Calculated properties

## Pt2Ni5CoFe6 [Amm2, orthorhombic]
GGA-PBEsol results
remark: doubtful: the cell and its end members may not have kept one structure
energy of mixing from Fe3Co3Pt and Fe3Ni3Pt in the I4mm structure: 12.98 meV/atom